Calculated properties

| Compound | Space group | Case | Functional | Remark | ΔEf [eV] |
|---|---|---|---|---|---|
| SnPt3S4Se4 | No. 8 | neutral Pt vacancy defect (next to 3 S and 3 Se), 36-atom supercell, referenced to the pure elements | PET-MAD-S 1.6+D3(BJ) (machine-learned potential) | doubtful: the cell, or its vacuum, may be too small for this result | 3.50 |
| YSc2RhAl3Si2 | No. 38 | neutral Y-on-Al antisite defect (site 2 of 2), 36-atom supercell, referenced to the pure elements | PET-MAD-S 1.6 (machine-learned potential) | - | 1.83 |